| Compound | Symmetry | Case | Functional | Result |
|---|---|---|---|---|
| ordered Hf0.5Ti0.5Si | No. 26 | (001) in-plane biaxial strain of +1.5% | r2SCAN meta-GGA | electronic DOS in a window of about ±0.2 eV centered on the Fermi energy 0.254 states/eV per atom |
| Li3OBr | Pm-3m | on the lattice of Li3OCl | HSE06@PBE | calculated energy gap 6.10 eV |
| CrVS4 | No. 10 | (001) in-plane biaxial strain of -3% | PBE+D3(BJ) | lattice parameter a 5.283 angstrom; unit-cell parameter b 3.053 angstrom; c lattice constant 5.781 angstrom; theoretical density 4.118 g cm⁻³; average nearest-neighbor distance 2.297 angstrom; minimum first-shell distance around V 2.306 angstrom |
| Hf2TiN3 | No. 164 | (0001) in-plane biaxial strain of -4.5% | r2SCAN meta-GGA | electronic DOS in a window of about ±0.2 eV centered on the Fermi energy 0.308 states/eV per atom |